Calculated properties

Mo2Ru5 (#166) by LDA → near-Fermi-level density of states (DOS, window half-width ≈ 0.2 eV) 1.155 states/eV per atom
Co2Si (#194) by LAK → near-Fermi-level density of states (DOS, window half-width ≈ 0.2 eV) 0.690 states/eV per atom
rhombohedral Bi (#166), under uniaxial strain of +0.75% in the [11-20] direction by WC (remark: doubtful: the k-mesh, or the interpolation on it, may be too coarse) → near-Fermi-level density of states (DOS, window half-width ≈ 0.2 eV) 0.122 states/eV per atom
V3Ru3Ga2 (#160) by r²SCAN-L (remark: doubtful: the average over energy may be far from the value at the Fermi level itself, and can even change the other way) → near-Fermi-level density of states (DOS, window half-width ≈ 0.2 eV) 0.619 states/eV per atom
TaNbPd6 (P-6m2), +2% biaxial strain in the (11-20) plane by WC → near-Fermi-level density of states (DOS, window half-width ≈ 0.2 eV) 0.516 states/eV per atom
LuTe (P-6m2) by r2SCAN → near-Fermi-level density of states (DOS, window half-width ≈ 0.2 eV) 0.978 states/eV per atom, average Fermi velocity 3.847 10⁵ m/s
NbNi7 (Fm-3m), on the lattice of NbRh7 by TM → near-Fermi-level density of states (DOS, window half-width ≈ 0.2 eV) 1.141 states/eV per atom, near-EF spin polarization -74.61 %, largest on-site spin moment 0.993 μ_B
BaAgSn6 (P4/mmm) by PBEsol+D3 → near-Fermi-level density of states (DOS, window half-width ≈ 0.2 eV) 0.431 states/eV per atom